Within DFT (PBEsol), Co2CuAl2 (Fmmm) is found to have a lattice constant a of 3.994 Å, a lattice constant b of 3.997 Å, a lattice constant c of 14.82 Å, a density of 6.606 g/cm³, a mean distance to the nearest neighbour of 2.462 Å and a mean distance from Cu to its 14 nearest neighbours of 2.705 Å.
Within DFT (PBEsol), Li2ZnGeO4 (Pmn21) is found to have a bulk modulus of 91 GPa.